Computed values

HSE06 gives O-site N near the a-HfO₂/a-In₂O₃ interface (0.6 angstroms inside the In₂O₃ (amorphous) from interface 1) (remark: one site in one model; shallow levels aren't counted; includes a wider rearrangement of the stack; a more oxidized form may be more stable) a Fermi-level-independent charge state in the band gap of amorphous In₂O₃ of 5 e.